Calculated properties

DFT-r2SCAN predicts that In<sub>3</sub>AlNAs<sub>3</sub> in Cm has an enthalpy of formation of -0.24 eV/atom. DFT-PBEsol predicts that Sr2Bi2O7 in Imma has an enthalpy of formation of -1.77 eV/atom.